Simulation summary

HISS predicts that a neutral missing S atom (4-fold site) in a sheet of Sn$_{2}$S$_{3}$ (30-site supercell) has a computed largest energy gap near the Fermi level of 1.293 eV and a computed electronic gap between occupied and empty levels of 1.293 eV.
LAK gives Rb2SrCdAs2 in P-4m2 a computed largest energy gap near the Fermi level of 1.041 eV and a computed electronic gap between occupied and empty levels of 1.041 eV.
LDA+U gives a neutral H interstitial in MgCdZn8Te10 in P1 (40-atom cell) (remark: doubtful) a computed largest energy gap near the Fermi level of 0.683 eV.
DFT (r2SCAN) gives neutral Te on the Ga site (next to 3 Se and 1 Te) in Ga$_{2}$Se$_{2}$Te in Cc (40-site supercell) (remark: doubtful) a computed largest energy gap near the Fermi level of 0.481 eV.
r2SCAN+rVV10 predicts that Mg2Cd3Zn3O8 in Pm has a computed largest energy gap near the Fermi level of 0.927 eV and a computed electronic gap between occupied and empty levels of 0.927 eV.
DD-r2SCANH predicts that Sc$_{3}$AlO$_{6}$ in Cmc2$_{1}$ has a computed largest energy gap near the Fermi level of 7.054 eV and a computed electronic gap between occupied and empty levels of 7.054 eV.
MGGAC gives a neutral missing F atom in K$_{2}$PdF$_{6}$ in P-3m1 (27-site supercell) a computed largest energy gap near the Fermi level of 1.870 eV and a computed electronic gap between occupied and empty levels of 1.870 eV.
vdW-DF2 predicts that neutral Li in an interstitial position in Cr$_{2}$MnZnF$_{8}$ in C2/m (24-site supercell) (remark: not the ground state; doubtful) has a computed largest energy gap near the Fermi level of 0.725 eV.